Compound	Symmetry	Case	Theory	Remark	Result
PbLa3Sb4Se4S8	Pm, No. 6	(0 0 1) surface plane	r2SCAN	on the Pb side of (001), O next to La and Pb, H to S	barrier to splitting adsorbed H2O in r2SCAN 1.10 eV; barrier to splitting gaseous H2O in r2SCAN 0.49 eV; energy of H2O's fragments side by side in r2SCAN 0.10 eV; transition-state energy for splitting H2O in r2SCAN 0.49 eV
Ru3Pt2	P4/nmm	(001) surface	r2SCAN	on (001), next to Pt	barrier to splitting adsorbed H2O in r2SCAN 1.14 eV; barrier to splitting gaseous H2O in r2SCAN 0.83 eV; energy of H2O's fragments side by side in r2SCAN -0.05 eV; transition-state energy for splitting H2O in r2SCAN 0.83 eV
Y6Mg3O2N2Se6F2	P-1, No. 2	(1 -2 2) surface plane	r2SCAN	on (1−22), O next to Y, H to N and Y	barrier to splitting adsorbed H2O in r2SCAN 0.04 eV; transition-state energy for splitting H2O in r2SCAN -0.91 eV
CrFe2Co4Pt9 intermetallic	P4/mmm, No. 123	(1 1 4) surface plane	r2SCAN	on (114), O next to Cr, H to Pt	barrier to splitting adsorbed H2O in r2SCAN 0.82 eV; transition-state energy for splitting H2O in r2SCAN -0.09 eV
magnesium nickel boride Mg2Ni21B6	Fm-3m, No. 225	(1 1 1) surface plane	r2SCAN	on the first side of (111), nearest to B and Mg	barrier to splitting adsorbed H2O in r2SCAN 0.93 eV; transition-state energy for splitting H2O in r2SCAN -0.07 eV; energy of H2O's fragments side by side in r2SCAN -0.55 eV
lutetium platinum boride LuPtB3	Cmcm, No. 63	(1 3 1) surface plane	r2SCAN	on (131), O next to Lu, H to B and Lu	barrier to splitting adsorbed H2O in r2SCAN 0.17 eV; transition-state energy for splitting H2O in r2SCAN -0.84 eV; energy of H2O's fragments side by side in r2SCAN -2.20 eV
TaRu3	P-6m2	(0001) surface	r2SCAN	on the second side of (0001), next to Ru	barrier to splitting adsorbed H2O in r2SCAN 0.80 eV; barrier to splitting gaseous H2O in r2SCAN 0.29 eV; energy of H2O's fragments side by side in r2SCAN -1.01 eV; transition-state energy for splitting H2O in r2SCAN 0.29 eV
MgRuRhIrGeSi	Pnma, No. 62	(0 0 1) surface plane	r2SCAN	on (001), O next to Mg, H to Ir	barrier to splitting adsorbed H2O in r2SCAN 0.67 eV; transition-state energy for splitting H2O in r2SCAN -0.11 eV
magnesium cadmium zinc oxide MgCdZn3O5	Pna2_1, No. 33	(1 0 0) surface plane	r2SCAN	on (100), O next to Zn, H to O	barrier to splitting adsorbed H2O in r2SCAN 0.03 eV; transition-state energy for splitting H2O in r2SCAN -1.08 eV; energy of H2O's fragments side by side in r2SCAN -1.22 eV
tantalum gold carbide Ta5Au4C3	P-3m1, No. 164	(0001) surface plane	r2SCAN	on the second side of (0001), next to Au	barrier to splitting adsorbed H2O in r2SCAN 1.37 eV; barrier to splitting gaseous H2O in r2SCAN 1.05 eV; energy of H2O's fragments side by side in r2SCAN 0.43 eV; transition-state energy for splitting H2O in r2SCAN 1.05 eV
copper gallium sulfide Cu2GaS3	Fdd2, No. 43	(1 1 1) surface plane	r2SCAN	on the CuS side of (111), nearest to Cu and S	barrier to splitting adsorbed H2O in r2SCAN 0.62 eV; energy of H2O's fragments side by side in r2SCAN -0.27 eV; transition-state energy for splitting H2O in r2SCAN -0.26 eV
delta-WN	P-6m2, No. 187	(0001) surface plane	r2SCAN	on (0001), O next to W, H to N and W	barrier to splitting adsorbed H2O in r2SCAN 0.28 eV; transition-state energy for splitting H2O in r2SCAN -0.3 eV
TaW2Pd	P4/mmm	(001) surface	r2SCAN	on the first side of (001), O next to Pd, H to Pd and Ta	barrier to splitting adsorbed H2O in r2SCAN 0.90 eV; barrier to splitting gaseous H2O in r2SCAN 0.40 eV; transition-state energy for splitting H2O in r2SCAN 0.4 eV
Ta6Au5C4	P63/mmc	(0001) surface	r2SCAN	on (0001), next to Au	barrier to splitting adsorbed H2O in r2SCAN 1.63 eV; barrier to splitting gaseous H2O in r2SCAN 1.30 eV; energy of H2O's fragments side by side in r2SCAN 0.90 eV; transition-state energy for splitting H2O in r2SCAN 1.30 eV